| Crystal | Symmetry | System | measured | Functional | Remark | Surface energy [J/m2] |
|---|---|---|---|---|---|---|
| thortveitite-type Mg2As2O7 | C2/m | (110) surface, 15.5 Å film | - | DFT (PBEsol) | doubtful: it includes the strain energy of another functional's geometry | 0.58 |
| Ni-Au-Sn compound NiAuSn8 | C222 | (010) surface, 17.5 Å film | - | r2SCAN meta-GGA | - | 0.40 |
| Ag | R-3m | (10-11) surface, 9.8 Å film | Ag (Fm-3m): mean surface energy = 1.14 J/m² (crystal-vapour) | PET-MAD-S 1.6 (machine-learned potential) | - | 0.96 |
| wurtzite CdSe | P63mc | (11-20) surface, 6.5 Å film | - | DFT (PBE) | doubtful: it includes the strain energy of another functional's geometry | 0.25 |
| sodium indium cobalt oxide (Na3In2CoO6) | C2/m | (010) surface, 9.4 Å film | - | DFT-LDA | doubtful: it includes the strain energy of another functional's geometry | 1.49 |
| B2Te5 | I4/m | (100) surface, 12.0 Å film | - | r²SCAN+D3(BJ)-ATM+SOC | doubtful: it includes the strain energy of another functional's geometry | 0.32 |
| CoCu2 | P-3m1 | (0001) surface, 12.7 Å film | - | MEAM (force field) | - | 1.24 |
| BiCuSeO | P4/nmm | (100) surface, 7.9 Å film | - | DFT (PBE) | - | 0.35 |
| scandium copper indium oxide (ScCu3In2O6) | C2/m | (010) surface, 9.8 Å film | - | SevenNet-0 (machine-learned potential) | - | 0.73 |
| Ni-Ga-Bi compound Ni2GaBi | Pmc21 | (010) surface, 12.0 Å film | - | SevenNet-l3i5 (machine-learned potential) | - | 0.58 |
| Cd2SeTe | P3m1 | (11-20) surface, 4.5 Å film | - | DFT (PBE) | - | 0.16 |
| galena (PbS) | Fm-3m | (001) surface, 14.8 Å film | - | DFT-LDA | doubtful: it includes the strain energy of another functional's geometry | 0.33 |